{"compound": "clean Ru(0001)", "system": "N atom (bonded to H and 2 C, and to Ru of the surface) of intact adsorbed HNMe2, 0.99 nm⁻² coverage", "method": "RPBE ΔSCF on r2SCAN+rVV10 geometries", "remark": "its lab check passed, but had no case like this", "N 1s core-electron binding energy (CEBE) from EF on a scale anchored to one measured line [eV]": 399.91}
{"compound": "dried amorphous SiO2, with strained, exposed Si and 1.4 free OH per nm²", "system": "N atom (in C3H8N; bonded to 2 C, and to Si of the surface) of reacted Hf(NEtMe)4 (split into C6H16HfN2 (on O and Si) and 2 × C3H8N (on Si)), coverage 0.69 per nm²", "method": "PBEsol ΔSCF on r2SCAN+rVV10 geometries", "remark": "its lab check passed, but had no case like this; one small patch, and a learned potential made the glass; the surface is metastable, as it has a lower form; other products may be lower", "N 1s XPS peak position on a binding-energy scale zeroed at the adsorbate-free surface's vacuum level and calibrated with one measured line [eV]": 403.90}
{"compound": "bare NiAl(110)", "system": "N atom (bonded to 2 C and Sn, and to Al of the surface; N-C 1.47 Å, N-Sn 2.24 Å, N-surface Al 2.08 Å) of intact adsorbed Sn(NMe2)4, coverage 1.08 per nm²", "method": "r2SCAN ΔSCF on r2SCAN+rVV10 geometries", "remark": "its lab check passed, but had no case like this; partly dissociated, with a bond stretched by over 18%", "N 1s core-electron binding energy (CEBE) from EF on a scale anchored to one measured line [eV]": 398.65}
{"compound": "β-Si3N4(0001) with 6.0 Si-H and 6.0 NH per nm²", "system": "surface N atom (bonded to H and 2 Si; 0.2 Å below the surface's top heavy atom; one of 9 alike)", "method": "HSE06 ΔSCF on r2SCAN+rVV10 geometries", "remark": "its lab check passed, but had no case like this", "N 1s core ionization energy (vacuum-level reference, calibrated using one measured peak) [eV]": 402.16, "N 1s core-level shift with respect to the substrate line [eV]": 0.67}